DFT results

r2SCAN with semicore states predicts that an O atom (bonded to 3 In and 1 Zn at 2.04 to 2.26 Å) in a-In–Ga–Zn–O with cation ratio In:Ga:Zn = 2:1:3 (defect-free, quenched sample 7) (remark: such values missed their lab check; a learned potential made the glass) has a quadrupole coupling C_Q of ¹⁷O of 3.50 MHz.
LAK on r2SCAN geometries gives an O atom (bonded to 3 Ga at 1.85 to 1.95 Å) in amorphous oxide of Ga and Zn in the atomic ratio 5:1 (defect-free, quenched sample 3) (remark: such values missed their lab check; a learned potential made the glass) a quadrupole coupling C_Q of ¹⁷O of 4.58 MHz.